Formula & System & Method & Remark & Mean ICOHP of the intact back bonds to Ge before the modification (surface Ge bonded to 1 F of the added atoms) [eV] & Mean ICOHP of the intact back bonds to Ge after the modification (surface Ge bonded to 1 F of the added atoms) [eV] \\
\hline
OH/H-terminated Ge(100)-(2×1), one OH and one H per dimer with the OH all on one side of the row, with 2.3 OH per nm² replaced by F & cell area 1.28 nm² & r2SCAN+rVV10 & from a provisional projection & -5.08 & -5.15 \\